Simulation summary

formula; space group; functional; strongest infrared line [cm-1]; strongest infrared line's intensity [km/mol]; total infrared intensity [km/mol]; highest polar longitudinal frequency [cm-1]
Sr3Ni2O5; Immm; r2SCAN+U; 535; 1905; 6855; 670